Crystal & Space group & Case & Functional & Calculated smallest direct gap [eV] \\
\hline
(11-20)-oriented HgSbAs surface & #160 & 7.8 Å thick film & HSE06 & 1.292 \\
ScInAl2N4 & C2/m & - & HSE06 & 3.289 \\
NaGaO2 & Pna21 & (010) surface, 7.2 Å film & PBEsol+D3 & 2.509 \\
RuSeTe & P21/c & - & LAK & 1.465 \\
USb2O6 & #12 & sheet, 2-layer stack & LDA & 1.697 \\
(1 0 0)-oriented ordered HgSe0.4Te0.6 surface & #119 & 6.8 Å thick film & PBEsol+D3(BJ) & 0.801 \\
NaCdAs & F-43m & (110) surface, 18.4 Å film & HISS & 0.809 \\
RbCl2F & Cm & (010) surface, 4.6 Å film & HSE06 & 4.820 \\